BaIr2As2 (#139) by GGA-PBEsol => DOS within ~0.2 eV of EF 0.546 states/eV per atom, G_VRH 46.40 GPa, Young's modulus (Voigt–Reuss–Hill average) 120.0 GPa, single-crystal elastic constant C11 199.9 GPa, single-crystal elastic constant C12 86.78 GPa, single-crystal elastic constant C13 59.05 GPa
BaMnRhP2 (#119), (1 0 0) surface, 7.8 Å thick film by HSE => DOS within ~0.2 eV of EF 0.393 states/eV per atom, spin polarisation of the electronic states near the Fermi level 46.18 %, maximum site-projected spin moment 3.626 μB
La4PdZn (#124), (1 0 1) surface, 4.7 Å thick film by HSE => DOS within ~0.2 eV of EF 1.036 states/eV per atom
ZrSnS2Te2 (#6) by r²SCAN => DOS within ~0.2 eV of EF 0.256 states/eV per atom
YC (yttrium monocarbide) (#12) by HSE12s => DOS within ~0.2 eV of EF 0.530 states/eV per atom
Ba4Zn2In (#166) by MS-PBEl => DOS within ~0.2 eV of EF 0.894 states/eV per atom
Ni2Cu7 (#162) by r²SCAN+rVV10 => DOS within ~0.2 eV of EF 0.501 states/eV per atom
CoPt2Cu (R3m), (11-20) surface, 8.0 Å film by HSE => DOS within ~0.2 eV of EF 0.289 states/eV per atom, maximum site-projected spin moment 2.340 μB
VHfTaC3 (I4mm) by HISS+SOC => DOS within ~0.2 eV of EF 0.336 states/eV per atom
Au2Ag (#63), (1 0 0) surface, 4.1 Å thick film by GGA-PBEsol (remark: doubtful) => DOS within ~0.2 eV of EF 0.305 states/eV per atom
CrMnAl2 (P4mm), (110) surface, 4.1 Å film by vdW-DF2 => DOS within ~0.2 eV of EF 1.011 states/eV per atom, spin polarisation of the electronic states near the Fermi level 17.60 %, maximum site-projected spin moment 0.404 μB
MnNiSe3 (R-3) by GGA-PBEsol => DOS within ~0.2 eV of EF 0.653 states/eV per atom, spin polarisation of the electronic states near the Fermi level -3.79 %, maximum site-projected spin moment 2.662 μB
SrAu3 (#166) by GGA-PBEsol => DOS within ~0.2 eV of EF 0.338 states/eV per atom, mean magnitude of the group velocity on the Fermi surface 8.099 10⁵ m/s
Ta3Mo (C2/m), (100) surface, 9.2 Å film by r²SCAN => DOS within ~0.2 eV of EF 0.881 states/eV per atom
U2N2Te (#139) by GGA-PBEsol => DOS within ~0.2 eV of EF 1.451 states/eV per atom, spin polarisation of the electronic states near the Fermi level 97.98 %, maximum site-projected spin moment 1.462 μB
Fe4CoPdNi2 (#107), (1 0 0) surface, 7.2 Å thick film by r²SCAN => DOS within ~0.2 eV of EF 0.657 states/eV per atom, spin polarisation of the electronic states near the Fermi level -57.79 %, maximum site-projected spin moment 3.277 μB